First-principles data

Formula  Symmetry  System  Theory  Theoretical band gap [eV]  experiment
corundum-type In$_{2}$O$_{3}$  R$\bar{3}$c, No. 167  -  revPBE+D3(BJ)  1.06  band gap 3.0 eV (corundum type, approximate)
BiInSe$_{3}$  -  2D slab, -1.6% biaxial strain in its plane  PBE+SOC  0.85  -